TASK predicts that a two-dimensional (2D) nanosheet of NbPtS2Se2 (space group Pm, #6) (1 layer) has a DOS within ~0.2 eV of EF of 0.565 states/eV per atom.
LDA gives a HfN2Ti2(100) slab (space group Immm, #71) (9.3 Å film) a DOS within ~0.2 eV of EF of 0.643 states/eV per atom.